The reaction Si-H* + Ge2H6 → Si-GeH2(GeH3)* + H2 on H-terminated Si(100)-(2×1), one H per surface dimer atom (1.18 nm² cell) was studied in r2SCAN+rVV10, where its H-H separation at the saddle point (bond formed in the reaction) equals 0.89 Å, its dTS(Ge–Si) of the bond formed in the reaction equals 3.15 Å, its dTS(Si–H) of the bond cleaved in the reaction equals 1.89 Å, its dTS(Ge–H) of the bond cleaved in the reaction equals 1.88 Å and its lower limit of the transition-state imaginary frequency equals 564 cm^-1.